amorphous SiO2 with 4.1 OH per nm², MoF6 adsorbed on a full inhibitor layer of bis(dimethylamino)dimethylsilane (bound by SiMe2(NMe2)2 + H* → SiC4H12N* + C2H7N; 2.1 per nm²), 1.45 nm² cell; optB88-vdW//r2SCAN+rVV10 (remark: not checked against measurements; one patch of a glass that a learned potential made; the slab has a lower form); adsorption energy for molecular (undissociated) adsorption, negative if favourable: -0.82 eV